Calculated properties

1. La₃CO₂ (P-3m1): r2SCAN+rVV10 ΔE_f -2.18 eV/atom
2. Rh3Te4 (C2/m): DFT (r2SCAN) ΔE_f -0.43 eV/atom
3. Li2PbZn3Cl12 (P2/m): rev-vdW-DF2 ΔE_f -1.30 eV/atom
4. BaInGaO4 (Pnma): r2SCAN+rVV10 ΔE_f -2.25 eV/atom
5. ScV₄ intermetallic (P4/nmm), treated as non-magnetic: DFT (PBE) ΔE_f 0.07 eV/atom
6. HfBeBi intermetallic (P4/nmm): r2SCAN+rVV10 ΔE_f 0.23 eV/atom
7. Cd(NH3)2Cl2 (Cmm2): r2SCAN+rVV10 ΔE_f -0.74 eV/atom [experimental value: Cd(NH3)2Cl2 (Cmmm): formation enthalpy = -152 kcal/mol (298 K)]
8. ThUGaAl₃ intermetallic (R3m): DFT (PBE) ΔE_f -0.25 eV/atom
9. Y₂CuO₂Br₃ (Pm): r2SCAN+rVV10 ΔE_f -2.47 eV/atom
10. YAuTe (F-43m): r2SCAN+rVV10 ΔE_f -0.96 eV/atom
11. Li₂HfBr₆ (lithium hafnium bromide) (R-3): r2SCAN+rVV10 ΔE_f -1.68 eV/atom
12. LiRe₂Al₃ intermetallic (P4/mmm): r2SCAN+rVV10 ΔE_f -0.07 eV/atom